DFT results

Hf6FeSe2 (No. 157), neutral point defect Va_Se, 27-atom simulation cell by r2SCAN-L => DOS near EF (about ±0.4 eV) 0.793 states/eV per atom
SrHgAs2O7 (No. 2), point defect F_O (site 4 of 7), substitution level 1/28 by r2SCAN => a-axis lattice constant 5.934 Å, lattice constant b 7.332 Å, c 7.485 Å, average nearest-neighbor distance at the doped site 1.768 Å, relative change in volume per atom 1.734 %
Ta6AlGe (Pm-3), neutral C interstitial, 32-atom cell by PBEsol => DOS near EF (about ±0.4 eV) 0.893 states/eV per atom
Hf6Ir5Rh (P-1), neutral Ir vacancy (next to 8 Hf, 4 Ir and 2 Rh), 24-atom cell by OFR2 => DOS near EF (about ±0.4 eV) 0.526 states/eV per atom
Au6Cu7 (R-3m) by r2SCAN+SOC => theoretical bandgap 0.00 eV
MgLa2HfO6 (R-3), (11-20) surface, 5.7 Å film by HSE06 => E_vac − E_VBM 6.39 eV
CoAuCu4Sn6 (No. 12) by r2SCAN => formation energy per atom -0.01 eV/atom
Sr2Pt3ZnGe4 (No. 115) by r2SCAN => formation energy per atom -0.76 eV/atom
ScZrRuAg (No. 99) by PET-OMat-S (machine-learned potential) => K0 104 GPa
ScZr8 (P6/mmm) by r2SCAN => DOS near EF (about ±0.2 eV) 0.583 states/eV per atom
Nb3Ga2C (P4132), (001) surface, 5.3 Å film by r2SCAN+D3(BJ) => theoretical bandgap 0.00 eV
CdZn3S3Se (No. 8), (010) surface, 7.8 Å thick film by PBEsol => E_vac − E_VBM 6.09 eV
Co3Ni (No. 166), (11-20) surface, 7.3 Å thick film by r2SCAN => magnetic moment per atom 1.58 μB per atom
NiCo2Se4 (No. 12), (010) surface, 3.5 Å thick film by LDA => DOS near EF (about ±0.2 eV) 0.889 states/eV per atom
YSc2Pd4Zn (R-3m), (11-20) surface, 6.8 Å film by HSE06 (remark: doubtful: it includes the strain energy of another functional's geometry) => surface energy 1.17 J/m^2
MgIn7La4Pt2Li2 (No. 1) by HSE06 (remark: doubtful: it includes the strain energy of another functional's geometry) => Mg4La2PtLi–In4La2PtLi mixing energy (Amm2 endmembers as reference) -10.48 meV per atom